Calculated properties

Ga2OSTe (Imm2), As-for-Te substitution (site 2 of 2), 1-in-6 replacement / DFT-PBEsol / lattice constant a 6.722 Å / lattice constant b 6.919 Å / lattice constant c 9.212 Å / mean distance from the doped site to its 2 nearest neighbours 2.437 Å / change in volume per atom -1.018 %
RhCu2Mo (P-6m2) / DFT (LDA) / lattice constant a 2.624 Å / lattice constant c 8.616 Å